Computed values

Formula & Space group & System & Functional & Remark & Result \\
\hline
Ni$_2$Cr & I4/mmm & neutral Ni-on-Cr antisite defect, supercell of 27 atoms & HSE12 & - & electronic DOS in a window of about ±0.4 eV centered on the Fermi energy 0.584 states/eV per atom \\
ZnIrY & Cmcm & neutral Zn-on-Ir antisite defect, supercell of 36 atoms & DFT (PBEsol) & - & electronic DOS in a window of about ±0.4 eV centered on the Fermi energy 0.492 states/eV per atom \\
Co2PdNi6 & C2/m & - & r2SCAN meta-GGA & - & electronic DOS in a window of about ±0.4 eV centered on the Fermi energy 1.034 states/eV per atom; spin polarization P close to the Fermi level -72.99 %; highest spin moment of any atom 2.032 Bohr magnetons \\
Mn$_3$WTi$_2$ & P4/mmm & neutral vacancy on the Mn sublattice (8-fold site), supercell of 24 atoms & SOGGA & - & electronic DOS in a window of about ±0.4 eV centered on the Fermi energy 0.791 states/eV per atom; spin polarization P close to the Fermi level -14.06 %; total spin moment per cell 1.28 Bohr magnetons; highest spin moment of any atom 1.107 Bohr magnetons \\
RhNb & P4/mmm & Sc on the Nb site, 1/16 substitution & r2SCAN meta-GGA & - & electronic DOS in a window of about ±0.4 eV centered on the Fermi energy 0.834 states/eV per atom \\
Fe$_3$CrNb$_2$ & P6$_3$/mmc & Sc on the Nb site, 1/12 substitution & DFT (PBEsol) & - & electronic DOS in a window of about ±0.4 eV centered on the Fermi energy 1.330 states/eV per atom; spin polarization P close to the Fermi level -11.32 %; total spin moment per cell 11.32 Bohr magnetons; highest spin moment of any atom 0.941 Bohr magnetons \\
VTi$_3$O$_6$ & Pm & neutral vacancy on the Ti sublattice (site 2 of 3), supercell of 30 atoms & DFT (PBEsol) & doubtful & electronic DOS in a window of about ±0.4 eV centered on the Fermi energy 0.383 states/eV per atom; spin polarization P close to the Fermi level 2.37 %; total spin moment per cell 2.273 Bohr magnetons; highest spin moment of any atom 1.314 Bohr magnetons \\
Cu$_2$GeS$_3$ & Imm2 & F on the S site (next to 2 Cu and 2 Ge), 1/15 substitution & r2SCAN meta-GGA & - & electronic DOS in a window of about ±0.4 eV centered on the Fermi energy 0.265 states/eV per atom \\